Q: What does hybrid DFT (HSE06) give for W2RuAg (P4/mmm)?
A: The density of states within about 0.4 eV of the Fermi energy is 0.425 states/eV per atom.

Task: estimate the AM05 result for SrRhNiBiSb (Pma2) ((2+2) SL).
Answer: density of states within about 0.4 eV of the Fermi energy 0.626 states/eV per atom

Task: estimate the rSCAN result for BaTaO3 (Pm-3m).
Answer: density of states within about 0.4 eV of the Fermi energy 0.235 states/eV per atom

Task: estimate the TM result for CoRuNiAl (P4/mmm) (2 + 2 superlattice).
Answer: density of states within about 0.4 eV of the Fermi energy 0.898 states/eV per atom, spin polarization P close to the Fermi level -16.76 % and max. atomic spin moment m_s 1.183 Bohr magnetons